DFT results

| Compound | Symmetry | Method | Refractive indices for light polarised (along a) | Refractive indices for light polarised (along b) | Refractive indices for light polarised (along c) | experiment |
|---|---|---|---|---|---|---|
| CaLaAl3O7 | Cmm2 | r2SCAN | 1.753 | 1.791 | 1.767 | - |
| Na2Al2Si3O10·2H2O | Fdd2 | r2SCAN | 1.479 | 1.482 | 1.491 | refractive index 1.48 (natrolite, at 589 nm), refractive index 1.48 (natrolite, mean of principal indices) |